First-principles data

When Dy2Ni3P3O (P4/nmm) is calculated with r2SCAN, the density is 7.93 g/cm³, the energy above competing phases is 16 meV/atom and the states at Fermi level is 0.45 per eV per atom.